Al3Hf2NiRh2Ti (Amm2), Al_Rh (q = 0), relative to the pure elements, supercell of 27 atoms | rev-vdW-DF2 (remark: doubtful: it includes the strain energy of another functional's geometry) | E_f: 1.32 eV
AgAu3Sr2 (Cm), V_Ag (q = 0), relative to the pure elements, supercell of 24 atoms | r²SCAN | E_f: 0.54 eV
GaIn3S2Se2 (Cm), V_In (q = 0) (next to 1 In, 2 S and 1 Se), relative to the pure elements, supercell of 24 atoms | SevenNet-l3i5+D3(BJ) (machine-learned potential) | E_f: 2.39 eV
Al2As3In2N (Amm2), V_Al (q = 0), relative to the pure elements, supercell of 32 atoms | r2SCAN-L (remark: doubtful: it includes the strain energy of another functional's geometry) | E_f: 3.34 eV